Calculations on Ag₁₇Sr₂ (R3̄m, #166) with r²SCAN yield an average QTAIM charge of Sr of 1.44 e and an average QTAIM charge of Ag of -0.17 e.
With r2SCAN+rVV10, we obtain for Ag₃K₃P₂ (R3̄m, #166) an E(VB) − E(VB−1) of 0.00 eV.
With r²SCAN, we obtain for CuMoP₂ (P6₃/mmc, #194) a worst-axis ρ0λ of 22.1 ×10⁻¹⁶ Ω m².
Calculations on AlGeMnO₅ (Pnnm, #58) with r2SCAN+U yield an average QTAIM charge of Mn of 1.86 e, an average QTAIM charge of Al of 2.59 e, an average QTAIM charge of Ge of 2.52 e and an average QTAIM charge of O of -1.39 e.
With r2SCAN+rVV10 shifted to the HSE06 gap, we obtain for C₂₂H₃₀N₄O₁₂Zn₃ (P1̄, #2) a refractive index at 12° from [001] at a wavelength of 589 nm of 1.56, a n(589 nm) at 32° from the b axis of 1.70 and a refractive index (589 nm, nearly ⊥ bc plane) of 2.08.
With r²SCAN, we obtain for Au₃Ga₄La₂Ni (P4̄m2, #115) a real part ε1 of the complex permittivity for 633 nm light of -3.9 and an Im(ε) at 633 nm of 18.
With r²SCAN, we obtain for AgBaInSn₂ (I4mm, #107) a density of states at the Fermi energy of 0.37 per eV per atom.
With r²SCAN, we obtain for Ba5SrCa5 (P-6m2) a Ba 5d partial density of states at the Fermi level per eV per Ba atom of 0.79, a Sr 4d partial density of states at the Fermi level per eV per Sr atom of 0.47 and a Ca 3d partial density of states at the Fermi level per eV per Ca atom of 0.38.